Computed values

r2SCAN meta-GGA predicts that Ti3Ni2Pd2As4 [Pm, No. 6] has a single-crystal elastic constant C46 of -1.1 GPa. r2SCAN meta-GGA gives BaGa7 [C2/m] (remark: elastically unstable) a single-crystal elastic constant C46 of -4.4 GPa. r2SCAN meta-GGA predicts that BaAgAuS2 [Cmme] has a single-crystal elastic constant C11 of 70.2 GPa, a single-crystal elastic constant C12 of 28.2 GPa, a single-crystal elastic constant C13 of 39.5 GPa, a single-crystal elastic constant C22 of 113 GPa, a single-crystal elastic constant C23 of 61.3 GPa and a single-crystal elastic constant C33 of 88.3 GPa. r2SCAN meta-GGA predicts that Hf2MnPd [P4/mmm, No. 123] has a single-crystal elastic constant C11 of 277 GPa, a single-crystal elastic constant C12 of 95.9 GPa, a single-crystal elastic constant C13 of 136 GPa, a single-crystal elastic constant C33 of 238 GPa, a single-crystal elastic constant C44 of 66.2 GPa and a single-crystal elastic constant C66 of 51.9 GPa. r²SCAN+U gives LaCoAsO6 [C2] a single-crystal elastic constant C46 of -31.2 GPa. r2SCAN meta-GGA predicts that Ca4N2S [Cmcm, No. 63] has a single-crystal elastic constant C11 of 154 GPa, a single-crystal elastic constant C12 of 31.1 GPa, a single-crystal elastic constant C13 of 33.8 GPa, a single-crystal elastic constant C22 of 133 GPa, a single-crystal elastic constant C23 of 53.5 GPa and a single-crystal elastic constant C33 of 120 GPa. r2SCAN meta-GGA gives HfGe(BO3)2 [R-3, No. 148] a single-crystal elastic constant C15 of -2.3 GPa. r2SCAN meta-GGA predicts that Ti6RhPt5 [C2/m] has a single-crystal elastic constant C46 of 26.8 GPa. r2SCAN meta-GGA gives MnFe6Co5 [Cmmm, No. 65] a single-crystal elastic constant C11 of 333 GPa, a single-crystal elastic constant C12 of 65.4 GPa, a single-crystal elastic constant C13 of 134 GPa, a single-crystal elastic constant C22 of 346 GPa, a single-crystal elastic constant C23 of 136 GPa and a single-crystal elastic constant C33 of 271 GPa. r²SCAN+rVV10 gives C18H46Cl2N2O2Si2 [P-1] a single-crystal elastic constant C45 of -0.6 GPa, a single-crystal elastic constant C46 of -1.2 GPa and a single-crystal elastic constant C56 of -1.2 GPa. r²SCAN+U gives MgMn2SnO6 [R3, No. 146] a single-crystal elastic constant C11 of 307 GPa, a single-crystal elastic constant C12 of 140 GPa, a single-crystal elastic constant C13 of 103 GPa, a single-crystal elastic constant C33 of 245 GPa, a single-crystal elastic constant C44 of 69.7 GPa and a single-crystal elastic constant C14 of 10.2 GPa. r2SCAN meta-GGA gives V4Co5Sb5 [I-4, No. 82] a single-crystal elastic constant C11 of 251 GPa, a single-crystal elastic constant C12 of 101 GPa, a single-crystal elastic constant C13 of 100 GPa, a single-crystal elastic constant C33 of 262 GPa, a single-crystal elastic constant C44 of 72.5 GPa and a single-crystal elastic constant C66 of 71.6 GPa. r2SCAN meta-GGA predicts that CaY5In6 [Immm, No. 71] has a single-crystal elastic constant C11 of 110 GPa, a single-crystal elastic constant C12 of 52.4 GPa, a single-crystal elastic constant C13 of 10.8 GPa, a single-crystal elastic constant C22 of 69.2 GPa, a single-crystal elastic constant C23 of 52.5 GPa and a single-crystal elastic constant C33 of 110 GPa. r2SCAN meta-GGA gives NiIrS4 [P21/c] a single-crystal elastic constant C11 of 308 GPa, a single-crystal elastic constant C12 of 52.0 GPa, a single-crystal elastic constant C13 of 50.1 GPa, a single-crystal elastic constant C22 of 249 GPa, a single-crystal elastic constant C23 of 64.1 GPa and a single-crystal elastic constant C33 of 221 GPa. r2SCAN meta-GGA gives Sm2Mn3Sb4S12 [P-1] a single-crystal elastic constant C45 of -4.5 GPa, a single-crystal elastic constant C46 of -2.5 GPa and a single-crystal elastic constant C56 of 0.7 GPa. r²SCAN+rVV10 gives K4CdAs2 [R-3m, No. 166] a single-crystal elastic constant C11 of 30.2 GPa, a single-crystal elastic constant C12 of 10.2 GPa, a single-crystal elastic constant C13 of 8.1 GPa, a single-crystal elastic constant C33 of 41.1 GPa, a single-crystal elastic constant C44 of 4.7 GPa and a single-crystal elastic constant C14 of -1.3 GPa.